formula; symmetry; system; functional; remark; result
Gd3YO6; R-3; (21-34) surface; band alignment (HSE06, as a correction to r2SCAN); about 0.3 eV more on a face of like energy; HSE06 conduction band offset relative to InP 3.90 eV
strontium zirconium titanium oxide (Sr₄Zr₃TiO₁₂); P1̄; (0 0 1) slab, against: InP; band alignment (HSE06, as a correction to r2SCAN+rVV10); "from the mean of two faces 1.9 eV apart; about 1.5 eV less on a face of like energy"; HSE06 conduction band offset relative to InP 2.65 eV
O₅SiY₂; C2/c; (1 0 0) slab; band alignment (HSE06, as a correction to r2SCAN); -; "HSE06 conduction band offset relative to InP 3.38 eV; HSE06 VBO for holes coming from InP 1.47 eV; HSE06 limiting barrier height from InP at the most stable surface 1.47 eV"
hafnium tin oxide (Hf₃SnO₈); P2; (0 0 1) slab, against: InP; band alignment (HSE06, as a correction to r2SCAN); -; "HSE06 conduction band offset relative to InP 1.39 eV; HSE06 VBO for holes coming from InP 2.76 eV; HSE06 min(CBO, VBO) vs. InP 1.39 eV"
calcium molybdenum oxide (Ca₃Mo₂O₇); Cmc2₁; (1 0 0) slab; band alignment (HSE06, as a correction to r2SCAN); -; "HSE06 conduction band offset relative to InP 2.92 eV; HSE06 VBO for holes coming from InP -2.73 eV; HSE06 limiting barrier height from InP at the most stable surface -2.73 eV"
In6WO12; R-3; (0001) surface; band alignment (HSE06, as a correction to r2SCAN); -; "HSE06 conduction band offset relative to InP -0.11 eV; HSE06 VBO for holes coming from InP 2.46 eV; HSE06 limiting barrier height from InP at the most stable surface -0.11 eV"
zinc tungsten oxide (Zn₂WO₄); C2/c; (0 1 0) slab; band alignment (HSE06, as a correction to r2SCAN+U); -; "HSE06 conduction band offset relative to InP 0.19 eV; HSE06 VBO for holes coming from InP 0.34 eV; HSE06 limiting barrier height from InP at the most stable surface 0.19 eV"
epsilon-Ag₂O₁₁V₄; C2/m; (0 0 1) slab, against: InP; band alignment (HSE06, as a correction to r2SCAN); from the mean of two faces 0.7 eV apart; "HSE06 conduction band offset relative to InP -1.12 eV; HSE06 VBO for holes coming from InP 1.96 eV; HSE06 min(CBO, VBO) vs. InP -1.12 eV"